[DFT-HSE06] cubic perovskite BaSiO₃ (remark: doubtful): lowest Γ-point phonon frequency excluding acoustic modes (imaginary reported as negative) = -68.23 cm-1
[TASK] Sr₂P₂O₇ (space group C2/m) (remark: doubtful): hole effective mass (harmonic mean over directions) = 3.060 mₑ